Calculated properties

Calculations on Zn₂MgSTeSe (space group C2, no. 5) with DFT (PBEsol) yield a longitudinal acoustic velocity (polycrystalline average) of 4.375 km/s, an aggregate shear-wave velocity VS of 2.223 km/s and a θD from the mean sound velocity of 256.3 K.